First-principles data

Crystal, Symmetry, measured, Method, Result
CaPtGa, Pnma, -, r²SCAN, ρ 8.52 g/cc; energy relative to competing phases -25 meV per atom; cohesive energy E_c 4.52 eV per atom; total DOS at the Fermi energy 0.55 per eV per atom
trigonal TiNb3Al20, "P312, no. 149", -, r²SCAN, ρ 3.74 g/cc; energy relative to competing phases 89 meV per atom; cohesive energy E_c 4.22 eV per atom; total DOS at the Fermi energy 0.45 per eV per atom
GeV(BO3)2, R-3, -, r²SCAN+U, ρ 4.46 g/cc; energy relative to competing phases 38 meV per atom
rhombohedral Ti4SiC3, "R-3m, no. 166", Ti4SiC3 (P63/mmc): density = 4.59 g/cm³ (theoretical density from lattice parameters), r²SCAN, ρ 4.56 g/cc; energy relative to competing phases 40 meV per atom; cohesive energy E_c 6.68 eV per atom; total DOS at the Fermi energy 0.25 per eV per atom
rhombohedral Zr2B2N, "R-3m, no. 166", -, r²SCAN, ρ 6.57 g/cc; energy relative to competing phases 50 meV per atom; total DOS at the Fermi energy 0.22 per eV per atom
orthorhombic Ca8Mg2NiPt, "Imm2, no. 44", -, r²SCAN, ρ 2.79 g/cc; energy relative to competing phases 23 meV per atom; cohesive energy E_c 2.78 eV per atom; total DOS at the Fermi energy 0.73 per eV per atom
grossite CaAl4O7, -, density = 2.91 g/cm³ (293 K), r²SCAN, ρ 2.90 g/cc; energy relative to competing phases 3 meV per atom; cohesive energy E_c 6.34 eV per atom
rhombohedral CuTiON, "R3m, no. 160", -, r²SCAN, ρ 5.17 g/cc; energy relative to competing phases 148 meV per atom; cohesive energy E_c 5.65 eV per atom
tetragonal PdPtS2, "P42/m, no. 84", -, r²SCAN, ρ 8.74 g/cc; energy relative to competing phases 16 meV per atom; cohesive energy E_c 4.41 eV per atom
orthorhombic TaB, "Cmcm, no. 63", "density = 14.2 g/cm³ (orthorhombic, 298 K)", r²SCAN, ρ 14.18 g/cc; energy relative to competing phases -69 meV per atom; cohesive energy E_c 7.96 eV per atom; total DOS at the Fermi energy 0.20 per eV per atom
trigonal Pt2AuIn3Sn3, "P3m1, no. 156", -, r²SCAN+rVV10, ρ 10.60 g/cc; energy relative to competing phases 7 meV per atom; cohesive energy E_c 4.26 eV per atom; total DOS at the Fermi energy 0.30 per eV per atom
rutile VO2, "P42/mnm, no. 136", "density = 4.65 g/cm³ (tetragonal, theoretical density)", SCAN, ρ 4.75 g/cc; total DOS at the Fermi energy 0.42 per eV per atom
orthorhombic Au2InGaTe4, "I222, no. 23", -, r²SCAN, ρ 7.05 g/cc; energy relative to competing phases 7 meV per atom; cohesive energy E_c 2.95 eV per atom
LuHf3Be4Ge3Si, P-6m2, -, r²SCAN, ρ 9.19 g/cc; energy relative to competing phases 6 meV per atom; cohesive energy E_c 5.20 eV per atom; total DOS at the Fermi energy 0.22 per eV per atom
orthorhombic HgGeSe3, "P2221, no. 17", -, r²SCAN+rVV10, ρ 6.10 g/cc; energy relative to competing phases 23 meV per atom; cohesive energy E_c 2.85 eV per atom
ErGa7, Fm-3m, -, r²SCAN, ρ 7.33 g/cc; total DOS at the Fermi energy 0.477 per eV per atom